DFT results

- an N vacancy near the interface of amorphous Al2O3 on amorphous Si3N4, 1.2 Å into the amorphous Si3N4 from interface 2, at a site bonded to 3 Si, Fermi level at the VBM of amorphous Si3N4, against N2 molecules: HISS (remark: one site in one model; the defect moves or rebonds away from this site; not checked against measurements) formation energy for a defect charge of +1 2.34 eV, formation energy for a defect charge of 0 5.34 eV
- cubic TaC (space group Fm3̄m), Ca substituting for Ta (Ca_Ta): DFT (r2SCAN) Ca Bader charge 1.26 e, Ca site moment, m(Ca) 0 Bohr magnetons, defect relaxation volume 5.0 Å^3, minimum Ca-C distance 2.33 Å
- Nb (space group Im-3m), F trapped at a vacancy, F next to 5 Nb, including the vacancy's formation, F taken from F2 gas: RPBE on rescaled r2SCAN geometries (remark: not checked against measurements) energy of solution ΔE_sol (ZPE not included) -0.47 eV, heat of solution with the ZPE correction calculated in r2SCAN -0.45 eV
- gas-phase reaction VOCl₃ + SiH₃N(CH₃)₂ → VO(N(CH₃)₂)Cl₂ + SiH₃Cl: ωB97X-D3(BJ) distance between the newly bonded V and N atoms in the first product 1.77 Å, Mayer's bond order for the new vanadium-nitrogen bond in the first-listed product 1.24, V Hirshfeld charge (first product) 0.45 e, new Si–Cl bond length in the second product 2.05 Å, Mayer's bond order for the new silicon-chlorine bond in the second-listed product 1.13, Hirshfeld atomic charge of Si in the second reaction product 0.34 e
- single O₂ molecule on free-standing 1H-MoS₂ monolayer with a nearest top-bottom pair of S vacancies, physisorbed configuration: r2SCAN+rVV10 (remark: the molecule can also react with the sheet) d(COM–sheet mid-plane) 3.87 Å, lateral offset d_∥ of the centre of mass relative to the defect centre 0.38 Å, acute angle between the molecule's axis and the sheet's normal 59 °, Bader charge q of the molecule -0.04 e, minimum O(molecule)–Mo(membrane) separation 3.86 Å, minimum O(molecule)–S(membrane) separation 3.50 Å
- AlN, Be–vacancy defect pair (Be_Al–Va_N), charge +1, spin 1/2, about Cs symmetry, nucleus: Al with 3 N at 1.82 to 1.83 Å, 3.45 Å from the atom with the most spin: r2SCAN on HSE06 geometries ²⁷Al quadrupolar coupling constant 26.1 MHz, atomic spin population (Voronoi partitioning) 0.141 electrons
- Ge(100)-(2×1), with one OH and one H on each dimer, and every OH on the same side of the row, Cl atom (in ClH2Si; bonded to Si; accepting an H bond from O) of the adsorbed product of the step O-H* + SiH2Cl2 → O-SiH2Cl* + HCl, coverage 0.78 per nm²: r2SCAN+rVV10 (remark: the product may have lower forms) interatomic distance between bonded Cl and Si atoms 2.09 Å, H-to-acceptor distance in the hydrogen bond received from oxygen 2.44 Å, height h above the top non-H atom of the adsorbate-free slab 0.5 Å
- H interstitial in amorphous In-W-O (In:W = 14:1), mean over samples: DFT (r2SCAN) (remark: a learned potential made the glass; the activation energy is too high, to judge by measurements on In-Ga-Zn oxides) long-range diffusion barrier relative to the most stable site, q = +1 1.32 eV
- a 3-atom Rh cluster on bare monoclinic ZrO2(-111), unreacted with the surface: DFT (PBEsol) (remark: the same calculation in r2SCAN+rVV10 missed its lab check) ΔE(upright or heaped − flat-lying) 0.07 eV
- monoclinic GaAl₇N₈ (space group Cm), Se substituting for N (Se_N), ordered alloy, 4b site with 3 Al and 1 Ga nearest neighbors at an average distance of 1.90 Å: DFT (r2SCAN) net atomic charge of Se from Bader analysis, defect charge state +1 -1.48 e
- SrVO₃(001)/wz-GaN(0001)/SrVO₃(001) heterostructure in short circuit with VO₂ electrode termination at both interfaces, 8 cation planes thick, cubic perovskite SrVO3 strained to fit the film, abrupt single-domain model, at the interface that the polarization points toward: r2SCAN+rVV10 (remark: not checked against measurements; an electrode reconstructed) areal density of Ga(film)–O(electrode) contacts 9.1 per nm², smallest interatomic separation between film-side Ga and electrode-side O 1.96 Å, average Ga–O contact length (Ga in the film, O in the electrode) 1.96 Å, areal density of Ga(film)–V(electrode) contacts 20.5 per nm², smallest interatomic separation between film-side Ga and electrode-side V 2.47 Å, average Ga–V contact length (Ga in the film, V in the electrode) 3.00 Å
- reaction Rh(CH2CHCHCH2)(Cp)* + O* → Rh(cyclo[CCHCHCHCH])(CH2CHCHCH2)* + OH* on Rh(211) precovered with 7.9 O per nm², slab area 1.78 × 10⁻¹⁴ cm² per cell: rev-vdW-DF2 (remark: this method missed its lab check on clean surfaces' barriers; the layer rearranges into a higher form than its reference, and a lower one may exist; the barrier may be too high, as the path starts above the reactants' lowest state; the surface itself rearranges) activation energy E_a (reference: reactants adsorbed separately) 1.90 eV
- decomposition of surface-bound CH₃OH to surface-bound CH₃O and H on Ir(211) with 12.8 coadsorbed F atoms per nm², slab area 1.09 × 10⁻¹⁴ cm² per cell: harmonic transition-state theory on optB88-vdW//rev-vdW-DF2 (remark: the same calculation in rev-vdW-DF2 missed its lab check on clean surfaces' barriers; the layer rearranges into a higher form than its reference, and a lower one may exist; the barrier may be far too high, as the path may not begin at the reactant's lowest pose) log10(k_rev/s⁻¹) at 300 °C, per site at unit coverages 7.7
- a-InGaZnO (In:Ga:Zn = 3:2:1), O atom (bonded to 2 In, 1 Ga and 1 Zn; 3.68 Å from the defect) at interstitial H (charge +1; as a hydroxyl; nearest metals Zn at 2.4 Å, In at 2.5 Å, Zn at 2.5 Å, Ga at 2.6 Å and Zn at 2.7 Å): DFT (r2SCAN) (remark: such values missed their lab check; a learned potential made the glass; the sign means little, as η is near 1) ¹⁷O QCC (C_Q) -1.93 MHz, asymmetry parameter η of the electric field gradient tensor 0.99
- short-circuited Al(111)/wurtzite Al₀.₈₆Sc₀.₁₄N(0001)/Al(111) capacitor, thickness 8 cation planes, cation-ordered alloy (zigzag chains of the less abundant cation), fcc-Al strained in plane to the ferroelectric, atomically sharp interfaces, monodomain: LDA on r2SCAN+rVV10 geometries (remark: not checked against measurements; an electrode reconstructed) E_⊥ in the film (normal to the film plane, negative if opposing P) 1.2 MV/cm
- monoclinic HfO2 (space group P21/c), Ta on Hf's site next to Zr on Hf's site, charge 0, spin 1/2, about C1 symmetry: DD-PBE0 on HSE06 geometries total spin population on the Hf atoms 0.06 electrons, total spin population on the O atoms 0.25 electrons, total spin population on the Ta atoms 0.67 electrons, total spin population on the Zr atoms 0.02 electrons
- a-InGaZnO (In:Ga:Zn = 10:1:1), O atom (bonded to 3 In and 1 Ga; 2.77 Å from the defect) at an O vacancy holding one H (charge -1; as H on metal; the missing O was bonded to 4 In; nearest metals In at 2.0 Å, In at 2.5 Å, In at 2.5 Å, Ga at 2.7 Å and In at 3.2 Å): DFT (r2SCAN) (remark: such values missed their lab check; a learned potential made the glass; it may ionize in a larger cell; metals trap two of the electrons, and in HSE06 such forms are almost never as stable as charge +1; includes a lasting rearrangement of the glass) ¹⁷O QCC (C_Q) 4.83 MHz, asymmetry parameter η of the electric field gradient tensor 0.64
- 4H-SiC (space group P63mc), Al on Si's site next to Si on C's site, on the quasi-cubic site of C and the quasi-cubic site of Si, net spin 1 μB at charge 0 and 0 μB at charge -1: DFT (r2SCAN) (remark: the pair isn't bound at some charges; from an extrapolated curve; such barriers missed their lab check, and real ones can be far lower) classical hole capture barrier at charge -1 from the configuration coordinate diagram 0.47 eV
- CoH(PF₃)₄* ⟶ CoH(PF₃)₃* + PF₃* on Co/Si-terminated CoSi(100) with a N(CH₃)₂ areal density of 2.6 per nm², slab area 1.56 × 10⁻¹⁴ cm² per cell: harmonic transition-state theory on RPBE//rev-vdW-DF2 (remark: only an estimate, as no saddle converged; may be too fast, as any rise to the separated fragments isn't counted) log10 γ (reaction probability per gas-phase collision with the surface, no blocking by the layer, 300 °C) -33.0
- orthorhombic TiSi (space group Pnma), vacancy-mediated migration of Cu, substituting for Si, with an Si vacancy partner, cell setting b < c < a: PBEsol on r2SCAN geometries (remark: the same calculation in r2SCAN missed its lab check; an upper bound) Q at fixed vacancy concentration 2.90 eV
- a-InGaZnO (In:Ga:Zn = 1:3:2), Ga atom (with a share of the trapped electrons; neighbours O at 1.81, 1.93 and 1.99 Å; nearest metal Ga at 2.66 Å; 1.48 Å from the defect) at an O vacancy (charge 0; the missing O was bonded to 2 Ga and 1 Zn; nearest metals Ga at 1.5 Å, Ga at 1.5 Å, Zn at 2.0 Å, Ga at 2.9 Å and Zn at 3.5 Å): DFT (r2SCAN) (remark: a learned potential made the glass) s-electron gain inside the atomic sphere vs. the same atom with no defect 0.07
- Si0.5Ge0.5(100)-(2×1), with one H on each dimer atom, then modified (added O: 6.5 per nm²), recoil ejection of O from the surface, kick along the outward normal to the O atom, which has 2 O-Si bonds to the surface and lies 1.21 Å below the highest atom, 1.22 nm² cell at 0 K: HSE06 on r2SCAN geometries (remark: not checked against measurements) frozen-geometry removal energy E_rem of neutral O 8.84 eV
- CH on δ-Ni₂Si(100) in the b < a < c setting, Ni-terminated, precovered with Si (15.3 nm⁻²), slab area 1.05 × 10⁻¹⁴ cm² per cell: rev-vdW-DF2 (remark: this method missed its lab check on clean surfaces) formation energy referenced to gas-phase CH₄ and H₂ 0.50 eV, adsorption energy penalty vs. the clean surface (positive = weaker binding) -1.05 eV
- one excess Ag atom in amorphous carbon hydrogenated to 36 at.% H, q = 0, mean over supercells: DFT (r2SCAN) (remark: not checked against measurements; the glass is a bond-switching model; charge or spin leaves the guest in some cells; may be too low, as a lower state was found; a lower path may be missing) migration barrier over 10 Å from the lowest-energy site 1.33 eV
- bare (110) surface of rutile SnO₂, etch step CCl4(g) → CCl3 (near the surface, with no covalent bond to it) + Cl (on 1 Sn), where the CCl3 is held as a cation (CCl4 breaking its C-Cl bond), simulation box with 1.29 nm² in-plane area: r2SCAN+rVV10 (remark: sensitive to the slab's thickness; so low a frequency is only rough) lower limit on the imaginary-mode frequency ν_i at the saddle point 22 cm^-1
- Ta(NtBu)(NEt2)3 adsorbed on bare bixbyite In2O3(111), molecularly adsorbed at 0.56 per nm²: rev-vdW-DF2//r2SCAN+rVV10 (remark: not checked against measurements) binding energy to the surface (negative if bound) -1.84 eV
- a-InGaZnO (In:Ga:Zn = 3:1:2), O atom (bonded to 3 In and 1 Ga; to 2 In and 1 Ga without the defect; 2.79 Å from the defect) at interstitial H (charge -1; as a hydroxyl; nearest metals Ga at 2.3 Å, Zn at 2.5 Å, In at 2.6 Å, In at 2.8 Å and Zn at 2.8 Å): DFT (r2SCAN) (remark: not checked against measurements; a learned potential made the glass; it may ionize in a larger cell; metals trap two of the electrons, and in HSE06 such forms are almost never as stable as charge +1; without the cell's charged background, about 0.2 eV higher per unit of positive charge; with the core hole its sign may differ) O 1s binding energy shift without final-state effects, relative to the O average in the defect-free film 0.14 eV, ΔE_B(O 1s, initial state) with respect to the same site in the defect-free cell 0.17 eV
- the reactant complex of the gas-phase abstraction Pt(MeCp)(CH3)3 + O → Pt(MeCp)(CH2)(CH3)2 + OH, triplet: PBE0-D3(BJ)//ωB97X-D3(BJ) (remark: not checked against measurements) enthalpy relative to the separated reactants at 298 K -61.1 kJ/mol
- reaction AlH(N(CH3)2)2* → Al(N(CH3)2)2* + H* on Al/Ru-terminated RuAl(110): rev-vdW-DF2 (remark: this method puts whole depositions too far uphill) ΔE_r (each adsorbed species calculated separately) 0.21 eV
- tetragonal InAlP₂ (space group P4̄m2), O substituting for P (O_P): DD-RSH-CAM (remark: this method missed its lab check) (-1/+1) transition level above the valence band 1.12 eV, (-1/+1) transition level below the conduction band 1.25 eV
- wurtzite ZnO (space group P63mc), Ni on Zn's site, charge 0, spin 1, about Cs symmetry, nucleus: Zn with 4 O at 1.97 to 1.98 Å, 3.28 Å from the atom with the most spin, mean of 2 alike: DD-PBE0 on HSE06 geometries ⁶⁷Zn quadrupolar coupling constant C_Q 1.70 MHz, atomic spin population (Voronoi partitioning) -0.001 electrons
- free-standing fluorite (Fm-3m) CeO₂(100) slab with 6 cation layers, O → 2 F substitution, 1 per 29 Å² on each side: r2SCAN+rVV10 (remark: not checked against measurements; the k-mesh can miss a band edge) E_vac − E_VBM averaged over both surfaces 7.99 eV, electron affinity averaged over both surfaces 5.79 eV, calculated band gap E_g (counting any surface states) 2.20 eV